Computed values

YIrSi3 (I4mm) | r²SCAN | density of Si p states at the Fermi level: 0.110 per eV per atom of any kind
Li3Ir2Si6 (P3m1) | r²SCAN | density of Si p states at the Fermi level: 0.202 per eV per atom of any kind
CaIrSi3 (I4mm) | r²SCAN | density of Si p states at the Fermi level: 0.186 per eV per atom of any kind